Simulation summary

At the r2SCAN+rVV10 level, a-Al₀.₅₇Hf₀.₄₃O₀.₆₈₆N₀.₆₈₆ (remark: a learned potential made the glass; this method failed its lab check; its conductivities tend to be low) shows a thermal conductivity (Allen-Feldman, 300 K) of 0.824 W/(m·K) and an α(300 K) of 0.344 mm²/s.
According to r2SCAN+rVV10, a-Sb₂₀Te₂₀Se₆₀ (at.%) (remark: a learned potential made the glass; this method failed its lab check; its conductivities tend to be low) has a thermal conductivity (Allen-Feldman, 300 K) of 0.159 W/(m·K) and an α(300 K) of 0.122 mm²/s.
According to r2SCAN+rVV10, a-(SiO₂)₀.₆₃(CaO)₀.₁₄(ZnO)₀.₁₂(ZrO₂)₀.₁₁ (remark: a learned potential made the glass; this method failed its lab check; its conductivities tend to be low) has a thermal conductivity (Allen-Feldman, 300 K) of 0.738 W/(m·K) and an α(300 K) of 0.384 mm²/s.
According to r2SCAN+rVV10, a-(ZnO)₀.₇₄(MgO)₀.₁₅(GeO₂)₀.₁₁ (remark: a learned potential made the glass; this method failed its lab check; its conductivities tend to be low) has a thermal conductivity (Allen-Feldman, 300 K) of 0.751 W/(m·K) and an α(300 K) of 0.282 mm²/s.
At the r2SCAN+rVV10 level, amorphous P15Ge5Te45Se35 (remark: a learned potential made the glass; this method failed its lab check; its conductivities tend to be low) shows a thermal conductivity (Allen-Feldman, 300 K) of 0.135 W/(m·K) and an α(300 K) of 0.110 mm²/s.
According to r2SCAN+rVV10, a-Sb₂₄Se₇₆ (at.%) (remark: a learned potential made the glass; this method failed its lab check; its conductivities tend to be low) has a thermal conductivity (Allen-Feldman, 300 K) of 0.142 W/(m·K) and an α(300 K) of 0.109 mm²/s.
According to r2SCAN+rVV10, amorphous Zr76La24 oxide (remark: a learned potential made the glass; this method failed its lab check; its conductivities tend to be low) has a thermal conductivity (Allen-Feldman, 300 K) of 0.913 W/(m·K) and an α(300 K) of 0.379 mm²/s.
At the r2SCAN+rVV10 level, a-(Ta₂O₅)₀.₅₇(Al₂O₃)₀.₄₃ (remark: a learned potential made the glass; this method failed its lab check; its conductivities tend to be low) shows a thermal conductivity (Allen-Feldman, 300 K) of 0.749 W/(m·K) and an α(300 K) of 0.331 mm²/s.
According to r2SCAN+rVV10, a-(La₂O₃)₀.₅₂(Nb₂O₅)₀.₄₈ (remark: a learned potential made the glass; this method failed its lab check; its conductivities tend to be low) has a thermal conductivity (Allen-Feldman, 300 K) of 0.696 W/(m·K) and an α(300 K) of 0.321 mm²/s.
At the r2SCAN+rVV10 level, a-(In₂O₃)₀.₆₂₆(SnO₂)₀.₂₉₃(ZrO₂)₀.₀₈₁ (remark: a learned potential made the glass; this method failed its lab check; its conductivities tend to be low) shows a thermal conductivity (Allen-Feldman, 300 K) of 0.811 W/(m·K) and an α(300 K) of 0.328 mm²/s.
According to r2SCAN+rVV10, a-(HfO₂)₀.₈₅₁(Al₂O₃)₀.₁₀₃(La₂O₃)₀.₀₄₆ (remark: a learned potential made the glass; this method failed its lab check; its conductivities tend to be low) has a thermal conductivity (Allen-Feldman, 300 K) of 0.821 W/(m·K) and an α(300 K) of 0.327 mm²/s.
According to r2SCAN+rVV10, a-Sb₅₃Se₄₇ (at.%) (remark: a learned potential made the glass; this method failed its lab check; its conductivities tend to be low) has a thermal conductivity (Allen-Feldman, 300 K) of 0.177 W/(m·K) and an α(300 K) of 0.135 mm²/s.
At the r2SCAN+rVV10 level, a-Ge₂₅Sb₁₆Se₅₉ (at.%) (remark: a learned potential made the glass; this method failed its lab check; its conductivities tend to be low) shows a thermal conductivity (Allen-Feldman, 300 K) of 0.158 W/(m·K) and an α(300 K) of 0.118 mm²/s.
According to r2SCAN+rVV10, amorphous As39Ge30Se31 (remark: a learned potential made the glass; this method failed its lab check; its conductivities tend to be low) has a thermal conductivity (Allen-Feldman, 300 K) of 0.185 W/(m·K) and an α(300 K) of 0.126 mm²/s.
According to r2SCAN+rVV10, amorphous Ge33S37Se30 (remark: a learned potential made the glass; this method failed its lab check; its conductivities tend to be low) has a thermal conductivity (Allen-Feldman, 300 K) of 0.175 W/(m·K) and an α(300 K) of 0.136 mm²/s.
According to r2SCAN+rVV10, a-(SnO₂)₀.₇₁₃(Ga₂O₃)₀.₁₄₉(WO₃)₀.₁₃₈ (remark: a learned potential made the glass; this method failed its lab check; its conductivities tend to be low) has a thermal conductivity (Allen-Feldman, 300 K) of 0.710 W/(m·K) and an α(300 K) of 0.300 mm²/s.